Computed values

We ran r²SCAN on Co5Se4 in P4mm and found that its atomic volume is 17.8 Å³/atom.
When TlHg2AuO4 in I4/m is calculated with HSE06, the theoretical band gap is 2.51 eV.
When MnCrVSe3 in Cc is calculated with r²SCAN, the max. AM spin splitting is 0.37 eV, the average AM spin splitting is 0.068 eV and the altermagnetic (AM) stabilisation energy ΔE = min(E_non-AM) − min(EAM) is 0.0 meV per magnetic atom.
When LiNiI3 in R3c is calculated with r²SCAN, the formation energy is -0.67 eV per atom.